[PET-OMat-S (machine-learned potential)] FePd3Cu [C2/m]: volume = 14 Å^3/atom
[PET-MAD-S 1.6 (machine-learned potential)] La5Ag2Sn [I4/mcm], K incorporated on the La sublattice (K_La) (12-fold site), 1 out of 20: ΔE_sub = 1.1 eV
[PBEsol] Pd8Au [I4/mmm], neutral antisite Au on the Pd sublattice (Au_Pd) (next to 2 Au and 10 Pd), supercell size: 27 atoms: density of states N(E) averaged over approximately EF ± 0.4 eV = 1.577 states/eV per atom
[PET-OMat-S+D3(BJ) (machine-learned potential)] AuGaBrI3 [P1], sheet, 1 layer: formation enthalpy = -0.5 eV/atom